Calculated properties

thenardite (Na2SO4) (Fddd), (001) facet, d_slab = 15.6 Å / MACE-MPA-0 (machine-learned potential) / specific surface energy: 0.34 J/m2
Nb2S5 (C2), (100) facet, d_slab = 19.5 Å / GGA-PBE / specific surface energy: 0.12 J/m2
GaSb (Pa-3), (001) surface, 3.8 Å film / PET-OMat-S (machine-learned potential) / specific surface energy: 0.26 J/m2
GeSi4C (Cm), (010) facet, d_slab = 3.6 Å / GGA-PBEsol / specific surface energy: 1.07 J/m2
VNbO4 (Imm2), (100) facet, d_slab = 6.0 Å / optB88-vdW (remark: doubtful: it includes the strain energy of another functional's geometry) / specific surface energy: 0.58 J/m2
LaAgF4 (R-3m), (11-20) facet, d_slab = 4.1 Å / PBEsol+D3(BJ) / specific surface energy: 0.75 J/m2
NiZnSn8 (C222), (100) facet, d_slab = 9.7 Å / GGA-PBEsol (remark: doubtful: it includes the strain energy of another functional's geometry) / specific surface energy: 0.80 J/m2
CsCl-type HfCo, (110) facet, d_slab = 6.7 Å / GGA-PBE / specific surface energy: 1.74 J/m2